First-principles data

Calculations on AlPd3PtNi3 in #15 with EAM (force field) yield a volume of 13.6 Å³ per atom.
With DFT-HSE06, we obtain for the (001) surface of YScO3 in Pnma (10.8 Å film) an electron affinity of 1.63 eV.
Calculations on the (11-20) surface of TiBiSe2 in P-6m2 (5.2 Å film) with DFT-r2SCAN yield a surface energy of 0.53 J/m².
Calculations on a neutral In vacancy (site 2 of 2) in Ca9In3N2 in P-3m1 (28-atom cell) with DFT-r2SCAN yield a mean outward shift of the defect site's first shell of neighbours of 0.034 Å and a largest shift of a host atom of 0.084 Å.
Calculations on the neutral cesium vacancy (V_Cs) in Cs3PS3 in #160 (28 atoms per supercell) with PBEsol+D3 yield a net spin moment of the cell of 1 μB and a largest spin moment on one atom of 0.171 μB.
Calculations on the neutral silicon vacancy (V_Si) (site 1 of 2) in Ni2CoRuSi8 in #139 (24 atoms per supercell) with mBEEF yield a density of states within about 0.4 eV of the Fermi level of 0.321 states/eV per atom.
With HISS, we obtain for a (001) thin film of PtIr (about 8 Å thick, with rhodium in place of the outermost iridium) a density of states within about 0.2 eV of the Fermi level of 0.695 states/eV per atom.
Calculations on germanium-site antimony (Sb_Ge) in IrGe2 in #225 (sublattice concentration 1/16) with BLYP (remark: doubtful: it includes the strain energy of another functional's geometry) yield a substitution energy of 0.38 eV.